[transition-state theory on r2SCAN+rVV10] amorphous TiSi2O6 network, one CO2 molecule, at one cell's bottleneck, in a ring of 1 Ti, 7 Si and 8 O atoms, centred 1.98 Å from the nearest atom of the undisturbed glass, closest contact C to O 2.42 Å (remark: not checked against measurements; a learned potential made the glass; for the intact gas, which may also react with the glass; uncertain by an order of magnitude or more; a real film may be far more permeable): log10 of that cell's dilute-gas permeability in mol/(m s Pa) at 200 °C = -27.1, log10 of that cell's dilute-gas permeability in mol/(m s Pa) at 400 °C = -23.8, log10 of that cell's dilute-gas permeability in mol/(m s Pa) at 900 °C = -20.4
[transition-state theory on r2SCAN+rVV10] BSG (Si30B8O72, B:Si = 4:15), one CO2 molecule, at one cell's bottleneck, in a ring of 6 Si, 1 B and 7 O atoms, centred 1.88 Å from the nearest atom of the undisturbed glass, closest contact C to O 2.43 Å (remark: not checked against measurements; the glass is a bond-switching model; may hold only below about 10^4 Pa; uncertain by an order of magnitude or more; a real film may be far more permeable): log10 of that cell's dilute-gas permeability in mol/(m s Pa) at 25 °C = -33.6
[transition-state theory on r2SCAN+rVV10] amorphous Y2Si2O7 network, one Ne atom, at one cell's bottleneck, in a ring of 2 Y, 3 Si and 5 O atoms, centred 1.22 Å from the nearest atom of the undisturbed glass, closest contact Ne to O 2.34 Å (remark: not checked against measurements; a learned potential made the glass; bonds of the glass change; uncertain by an order of magnitude or more; a real film may be far more permeable): log10 of that cell's dilute-gas permeability in mol/(m s Pa) at 25 °C = -48.9, log10 of that cell's dilute-gas permeability in mol/(m s Pa) at 200 °C = -36.1, log10 of that cell's dilute-gas permeability in mol/(m s Pa) at 400 °C = -29.5, log10 of that cell's dilute-gas permeability in mol/(m s Pa) at 900 °C = -22.9
[transition-state theory on r2SCAN+rVV10] amorphous Si44O66 (SiOₓ, x = 1.5), one Ar atom, at one cell's bottleneck, in a ring of 6 Si and 6 O atoms, centred 1.95 Å from the nearest atom of the undisturbed glass, closest contact Ar to O 2.48 Å (remark: not checked against measurements; the glass is a bond-switching model; uncertain by an order of magnitude or more; a real film may be far more permeable): log10 of that cell's dilute-gas permeability in mol/(m s Pa) at 25 °C = -50.2, log10 of that cell's dilute-gas permeability in mol/(m s Pa) at 200 °C = -36.9, log10 of that cell's dilute-gas permeability in mol/(m s Pa) at 400 °C = -30.1, log10 of that cell's dilute-gas permeability in mol/(m s Pa) at 900 °C = -23.2
[transition-state theory on r2SCAN on r2SCAN+rVV10 geometries] amorphous MgSiO3, one Ne atom (remark: not checked against measurements; a learned potential made the glass; uncertain by an order of magnitude or more; a real film may be far more permeable; in some cells counted from a lower form of the glass): log10 of the permeation coefficient in mol/(m·s·Pa) (low-pressure limit, 25 °C, median of 5 cells) = -43.7, log10 of the permeation coefficient in mol/(m·s·Pa) (low-pressure limit, 200 °C, median of 5 cells) = -32.6, log10 of the permeation coefficient in mol/(m·s·Pa) (low-pressure limit, 400 °C, median of 5 cells) = -27.0, log10 of the permeation coefficient in mol/(m·s·Pa) (low-pressure limit, 900 °C, median of 5 cells) = -21.3
[transition-state theory on rev-vdW-DF2 on r2SCAN+rVV10 geometries] amorphous Al2SiO5, one Kr atom (remark: not checked against measurements; a learned potential made the glass; uncertain by an order of magnitude or more; a real film may be far more permeable; in some cells one of the path's saddles is unconfirmed, so the barrier may be too low): log10 of the permeation coefficient in mol/(m·s·Pa) (low-pressure limit, 25 °C, median of 5 cells) = -78.2, log10 of the permeation coefficient in mol/(m·s·Pa) (low-pressure limit, 200 °C, median of 5 cells) = -54.7, log10 of the permeation coefficient in mol/(m·s·Pa) (low-pressure limit, 400 °C, median of 5 cells) = -42.8, log10 of the permeation coefficient in mol/(m·s·Pa) (low-pressure limit, 900 °C, median of 5 cells) = -30.7
[transition-state theory on r2SCAN+rVV10] a-SiCN:H (21 at.% H, Si46N32C26H28), one Xe atom, at one cell's bottleneck, in a ring of 11 Si, 4 C and 7 N atoms, centred 1.66 Å from the nearest atom of the undisturbed glass, closest contact Xe to H 2.37 Å (remark: not checked against measurements; the glass is a bond-switching model; counted from a lower form of the glass; uncertain by an order of magnitude or more; a real film may be far more permeable): log10 of that cell's dilute-gas permeability in mol/(m s Pa) at 25 °C = -81.2, log10 of that cell's dilute-gas permeability in mol/(m s Pa) at 200 °C = -56.6, log10 of that cell's dilute-gas permeability in mol/(m s Pa) at 400 °C = -44.2
[transition-state theory on r2SCAN+rVV10] amorphous GeS2, one HCl molecule, at one cell's bottleneck, in a ring of 12 Ge and 12 S atoms, centred 2.68 Å from the nearest atom of the undisturbed glass, closest contact H to S 2.26 Å (remark: not checked against measurements; a learned potential made the glass; for the intact gas, which may also react with the glass; the top is approximate, as no saddle converged; uncertain by an order of magnitude or more; a real film may be far more permeable): log10 of that cell's dilute-gas permeability in mol/(m s Pa) at 200 °C = -15.8, log10 of that cell's dilute-gas permeability in mol/(m s Pa) at 400 °C = -15.3
[transition-state theory on r2SCAN on r2SCAN+rVV10 geometries] amorphous WO3 network, one N2 molecule (remark: not checked against measurements; a learned potential made the glass; its cells are open ones, with large voids; uncertain by an order of magnitude or more; a real film may be far more permeable; in some cells the gas only turns or shifts at the saddle, or a lower path may be missing, or the top is approximate, as no saddle converged, or what the saddle joins is unconfirmed, or the barrier is only a lower bound for its path): log10 of the permeation coefficient in mol/(m·s·Pa) (low-pressure limit, 25 °C, median of 3 cells) = -12.9, log10 of the permeation coefficient in mol/(m·s·Pa) (low-pressure limit, 200 °C, median of 3 cells) = -12.8, log10 of the permeation coefficient in mol/(m·s·Pa) (low-pressure limit, 400 °C, median of 3 cells) = -12.7
[transition-state theory on r2SCAN+rVV10] amorphous GeSe2 network, one HF molecule, at one cell's bottleneck, in a ring of 13 Ge and 13 Se atoms, centred 2.9 Å from the nearest atom of the undisturbed glass, closest contact H to Se 2.40 Å (remark: not checked against measurements; a learned potential made the glass; uncertain by an order of magnitude or more; a real film may be far more permeable): log10 of that cell's dilute-gas permeability in mol/(m s Pa) at 200 °C = -12.1, log10 of that cell's dilute-gas permeability in mol/(m s Pa) at 400 °C = -12.5
[transition-state theory on r2SCAN on r2SCAN+rVV10 geometries] OSG (SiCOH) with one methyl group per Si atom (modeled as Si22C22O33H66), one NO molecule (remark: not checked against measurements; the glass is a bond-switching model; the search can miss sites where the gas takes an electron or reacts; uncertain by an order of magnitude or more; a real film may be far more permeable; in some cells the gas only turns or shifts at the saddle, or the barrier is only a lower bound for its path, or a lower path may be missing, or what the saddle joins is unconfirmed, or the top is approximate, as no saddle converged, or one of the path's saddles is unconfirmed, so the barrier may be too low): log10 of the permeation coefficient in mol/(m·s·Pa) (low-pressure limit, 25 °C, median of 5 cells) = -20.5, log10 of the permeation coefficient in mol/(m·s·Pa) (low-pressure limit, 200 °C, median of 5 cells) = -18.4, log10 of the permeation coefficient in mol/(m·s·Pa) (low-pressure limit, 400 °C, median of 5 cells) = -17.2
[transition-state theory on r2SCAN+rVV10] amorphous Na2Si2O5, one He atom, at one cell's bottleneck, in a ring of 1 Na, 5 Si and 6 O atoms, centred 1.51 Å from the nearest atom of the undisturbed glass, closest contact He to Na 2.01 Å (remark: not checked against measurements; a learned potential made the glass; the top is approximate, as no saddle converged; uncertain by an order of magnitude or more; a real film may be far more permeable): log10 of that cell's dilute-gas permeability in mol/(m s Pa) at 25 °C = -24.2, log10 of that cell's dilute-gas permeability in mol/(m s Pa) at 200 °C = -20.0, log10 of that cell's dilute-gas permeability in mol/(m s Pa) at 400 °C = -17.9
[transition-state theory on r2SCAN on r2SCAN+rVV10 geometries] amorphous LaAlO3 network, one H2O molecule (remark: not checked against measurements; a learned potential made the glass; for the intact gas, which may also react with the glass; may be too low, as a cell with no path isn't counted; uncertain by an order of magnitude or more; a real film may be far more permeable; in some cells the gas reacts beyond the saddle, or one of the path's saddles is unconfirmed, so the barrier may be too low, or a lower path may be missing): log10 of the permeability in mol/(m s Pa) at 200 °C, dilute gas, median from one cell = -36.0, log10 of the permeability in mol/(m s Pa) at 400 °C, dilute gas, median from one cell = -30.2
[transition-state theory on r2SCAN+rVV10] amorphous Ta2O5 network, one Kr atom, at one cell's bottleneck, in a ring of 6 Ta and 6 O atoms, centred 1.27 Å from the nearest atom of the undisturbed glass, closest contact Kr to O 2.65 Å (remark: not checked against measurements; a learned potential made the glass; bonds of the glass change; uncertain by an order of magnitude or more; a real film may be far more permeable): log10 of that cell's dilute-gas permeability in mol/(m s Pa) at 25 °C = -79.9, log10 of that cell's dilute-gas permeability in mol/(m s Pa) at 200 °C = -55.8, log10 of that cell's dilute-gas permeability in mol/(m s Pa) at 400 °C = -43.5
[transition-state theory on r2SCAN+rVV10] a-SiCN:H (39 at.% H, Si36N22C28H54), one CO2 molecule, at one cell's bottleneck, in a ring of 14 Si, 8 C and 6 N atoms, centred 1.98 Å from the nearest atom of the undisturbed glass, closest contact O to H 2.27 Å (remark: not checked against measurements; the glass is a bond-switching model; may hold only below about 10^4 Pa; for the intact gas, which may also react with the glass; uncertain by an order of magnitude or more; a real film may be far more permeable): log10 of that cell's dilute-gas permeability in mol/(m s Pa) at 25 °C = -19.1